Computed values

WMoSO₃ (#38) / DFT (PBE) (remark: doubtful: it includes the strain energy of another functional's geometry) / energy of mixing from WMoO4 and WMoS4 in the Cmmm structure 143.4 meV/atom